First-principles data

Formula & Space group & Functional & Remark & Result \\
\hline
KH & Fm-3m, no. 225 & r²SCAN & - & harmonic mean of the directional hole effective masses 1.280 m_e \\
RbCsCuBr4 & I-4m2, no. 119 & revPBE & doubtful: the run may have ended in a false, metastable or unconverged electronic or spin state & maximum local spin moment 0.000 μB \\